Calculated properties

hafnium(0001) bonded to yttrium oxyfluoride (0001) (rhombohedral oxyfluoride type); r2SCAN+rVV10; interface spacing: 1.21 Å
ruthenium(0001) bonded to boron nitride (110) (zinc blende structure); r2SCAN+rVV10; interface spacing: 1.98 Å
Au(001) on B2O3(01−11) (trigonal boria structure); r2SCAN+rVV10; interface spacing: 2.71 Å
Ti(0001) on Hf-ended SrHfO3(101) (orthorhombic perovskite structure); r2SCAN+rVV10; interface spacing: 1.32 Å
CuPd(110) bonded to N-terminated ditantalum nitride (11−21) (ε-Fe2N type); r2SCAN+rVV10; interface spacing: 1.51 Å
silver(111) bonded to indium oxide (0001) (corundum structure); r2SCAN+rVV10; interface spacing: 2.10 Å
aluminum(001) bonded to Al-terminated Ta$_{2}$AlC(0001) (211 MAX type); r2SCAN+rVV10; interface spacing: 2.19 Å
molybdenum(110) bonded to lithium gallate (010) (β-NaFeO2 type); r2SCAN+rVV10 (remark: the interface didn't stay intact); interface spacing: 1.23 Å
molybdenum(110) bonded to barium tungstate (001) (scheelite type); r2SCAN+rVV10; interface spacing: 1.47 Å
gold(111) bonded to gallium oxide (11−20) (corundum structure); r2SCAN+rVV10; interface spacing: 2.32 Å
CuZn(110) bonded to boron nitride (110) (zinc blende structure); r2SCAN+rVV10; interface spacing: 1.97 Å
silver(111) bonded to niobium pentoxide (111) (B-type pentoxide type); r2SCAN+rVV10; interface spacing: 2.03 Å
ruthenium(0001) bonded to osmium diboride (110) (ruthenium diboride type); r2SCAN+rVV10; interface spacing: 1.78 Å
Pd(111) on BeO(11−20) (wurtzite structure); r2SCAN+rVV10; interface spacing: 2.23 Å
titanium nitride (001) bonded to zinc oxide (11−20) (wurtzite type); r2SCAN+rVV10; interface spacing: 2.03 Å
gold(001) bonded to Sr-terminated strontium hafnate (101) (orthorhombic perovskite type); r2SCAN+rVV10; interface spacing: 2.61 Å
cobalt aluminide (110) bonded to alumina(100) (β-gallia structure); r2SCAN+rVV10; interface spacing: 2.40 Å
platinum(111) bonded to TiO2-terminated barium titanate (001) (cubic perovskite type); r2SCAN+rVV10; interface spacing: 2.24 Å
molybdenum(110) bonded to yttrium orthovanadate (100) (zircon type); r2SCAN+rVV10; interface spacing: 1.30 Å
silver(111) bonded to lithium niobate (11−20) (lithium niobate type); r2SCAN+rVV10; interface spacing: 2.25 Å
ruthenium(0001) bonded to N-terminated ditantalum nitride (0001) (ε-Fe2N type); r2SCAN+rVV10; interface spacing: 1.51 Å
ruthenium(0001) bonded to Ta-terminated Ta$_{2}$AlC(0001) (211 MAX type); r2SCAN+rVV10; interface spacing: 2.28 Å
tantalum(110) bonded to iridium oxide (110) (rutile type); r2SCAN+rVV10; interface spacing: 1.32 Å
antimony(0001) bonded to diplatinum silicide (101) (ThH2 type); r2SCAN+rVV10; interface spacing: 2.25 Å